Computed values

When a Sn dopant on a Ga site (site 2 of 4) in Sr3Ga8 (C2/m) (site fraction 1/24) is calculated with HSE06, the substitution energy is -0.11 eV. We ran AM05 on Pb substituting for Al (next to 5 Al, 4 Co and 1 Sc) in ScCo4Al8 (Immm) (1 in 16) (remark: doubtful: it includes the strain energy of another functional's geometry) and found that its substitution energy is 1.80 eV. When an In dopant on a Mg site (site 1 of 3) in Mg5ZnGa6 (Immm) (site fraction 1/15) is calculated with r2SCAN, the substitution energy is 0.52 eV. When a Zr dopant on a Nb site (site 3 of 5) in ordered NbAs0.5P0.5 (C2) (site fraction 1/16) is calculated with r2SCAN+D3(BJ)-ATM (remark: doubtful), the substitution energy is -0.30 eV. When a Ru dopant on a Co site (next to 4 Co and 8 Fe) in Fe4Co3Pd (I4/mmm) (site fraction 1/12) is calculated with r2SCAN, the substitution energy is 0.45 eV. We ran HSE06 on a Se dopant on an As site in CrAs2 (Pnn2) (site fraction 1/24) (remark: doubtful: it includes the strain energy of another functional's geometry) and found that its substitution energy is -0.57 eV. We ran HSE06 on a Ge dopant on a Zn site in InGaZnO4 (R3m) (site fraction 1/4) (remark: doubtful: it includes the strain energy of another functional's geometry) and found that its substitution energy is 2.54 eV. When Na substituting for Ca in Ca2TeF2 (I4/mmm) (1 in 10) is calculated with PBEsol, the substitution energy is 2.13 eV. When Co substituting for Ru in TaRuCu2 (I4/mmm) (1 in 9) is calculated with SevenNet-l3i5 (machine-learned potential), the substitution energy is -0.05 eV. We ran r2SCAN on a Ti dopant on a Ta site in TaWGe (P31m) (site fraction 1/9) and found that its substitution energy is -0.50 eV. We ran r2SCAN on a Pd dopant on a Ni site in Cu3Au-type PtNi3 (site fraction 1/24) and found that its substitution energy is 0.28 eV. We ran rev-vdW-DF2 on a Br dopant on a Se site (site 3 of 4) in ordered Hf0.75Ti0.25Se2 (P-3m1) (site fraction 1/24) (remark: doubtful: it includes the strain energy of another functional's geometry) and found that its substitution energy is -0.81 eV. We ran vdW-DF3-opt1 on Au substituting for Cu (site 2 of 2) in Cu3Al (Pmmn) (1 in 24) (remark: doubtful: it includes the strain energy of another functional's geometry) and found that its substitution energy is -0.04 eV. When a Pb dopant on an Al site (site 2 of 3) in La2PtCu3Al4 (C222) (site fraction 1/12) is calculated with HSE06, the substitution energy is 0.27 eV. When a Ga dopant on an Al site in CoNiCuAl (F-43m) (site fraction 1/8) is calculated with TM (remark: doubtful: it includes the strain energy of another functional's geometry), the substitution energy is 0.23 eV. When an Al dopant on a Zn site (5-fold site) in Sr3Ag3Zn8 (C2/m) (site fraction 1/16) is calculated with r2SCAN, the substitution energy is -0.06 eV. When Ge substituting for As (site 1 of 2) in RuAsSe (P21) (1 in 12) is calculated with PBEsol, the substitution energy is 0.76 eV. We ran PBEsol on a Br dopant on a Se site in a sheet of PtSSe (site fraction 1/12) and found that its substitution energy is 0.91 eV. We ran r2SCAN on I substituting for Te in Nb5Te (C2/m) (1 in 4) and found that its substitution energy is 1.86 eV. We ran PBEsol on a Ti dopant on a Ta site in Ta4AlSi (I422) (site fraction 1/16) and found that its substitution energy is -0.24 eV. When Fe substituting for Ti in α-Ti (P63/mmc) (1 in 36) is calculated with SevenNet-l3i5 (machine-learned potential), the substitution energy is -0.20 eV. When a Si dopant on a S site in kesterite-type Cu2ZnSnS4 (site fraction 1/16) is calculated with HSE06 (remark: doubtful: the cell isn't fully relaxed), the substitution energy is 3.31 eV. When As substituting for Se in NpOSe (P4/nmm) (1 in 8) is calculated with PBEsol, the substitution energy is 1.61 eV. We ran MACE-MPA-0 (machine-learned potential) on Zr substituting for Ba in Ba2LaTaO6 (R-3) (1 in 8) and found that its substitution energy is 1.99 eV.